Simulation summary

formula, case, functional, remark, activation energy from the adsorbed state [eV]
MgF₂(110) facet, "ligand transfer F* + GaCl3 → Cl* + GaFCl2, which hands Cl to a top Mg atom (originally bonded to 5 F), in-plane supercell area: 1.58 nm2", RPBE//r²SCAN+rVV10, r2SCAN+rVV10 missed its lab check on barriers; no saddle was found; the ligand ends on another atom, 1.10